First-principles data

| compound | symmetry | system | theory | E_vac − EF [eV] |
|---|---|---|---|---|
| Nb2WMo2S10 | - | sheet | PBEsol | 5.91 |
| Hf6N5 | C2/m | (110) surface, 13.7 Å film | r²SCAN+rVV10 | 3.73 |